Simulation summary

At the r2SCAN+rVV10 level, GaRb4Br5 (I4) shows an electrons per atom (filled shells, Rb 4p) of 6.0, a band centre from the valence band top (filled shells, Rb 4p) of -9.86 eV, an electrons per atom (filled shells, Ga 4s) of 1.9, a band centre from the valence band top (filled shells, Ga 4s) of -2.88 eV, an electrons per atom (filled shells, Ga 4p) of 1.0 and an electrons per atom (filled shells, Br 4p) of 5.7.
According to DFT (r2SCAN), Zn11Au4Ag9 (Cmmm) has an electrons per atom (filled shells, Ag 4d) of 9.9, a band centre from the Fermi level (filled shells, Ag 4d) of -5.22 eV, an electrons per atom (filled shells, Au 5d) of 9.8, a band centre from the Fermi level (filled shells, Au 5d) of -5.12 eV, an electrons per atom (filled shells, Zn 3d) of 10 and a band centre from the Fermi level (filled shells, Zn 3d) of -7.80 eV.
According to DFT (r2SCAN), InAg2SrF8 (P-1) has an electrons per atom (filled shells, Ag 4d) of 9.6, a band centre from the valence band top (filled shells, Ag 4d) of -1.68 eV, an electrons per atom (filled shells, In 5s) of 0.4, a band centre from the valence band top (filled shells, In 5s) of -6.16 eV, an electrons per atom (filled shells, In 5p) of 0.5 and a band centre from the valence band top (filled shells, In 5p) of -4.65 eV.
At the DFT (r2SCAN) level, Sc8P3NSe3 (R-3m) shows an electrons per atom (filled shells, Se 4p) of 4.8 and a band centre from the Fermi level (filled shells, Se 4p) of -4.72 eV.